{"formula": "adsorbed SiCl4 on CoSi(100) (mixed Co/Si termination, CO precoverage 3.4 nm⁻²)", "case": "supercell area of 1.17 nm²", "xc": "rev-vdW-DF2", "d(Cl_ads–Co_surf), shortest [Å]": 2.38, "largest Cl-Si bond length inside the adsorbate [Å]": 2.09}